Computed values

Compound	Symmetry	System	Functional	First-shell Os bond distance (max.) [Å]	ε$_{⊥}$ (normal to the (001) plane) [%]
OsFeNi6	C2/m	-3% biaxial strain in the (001) plane	DFT-PBE	2.587	3.038
OsFe3B4	Pm	+2% biaxial strain in the (001) plane	DFT-PBE	2.271	-2.227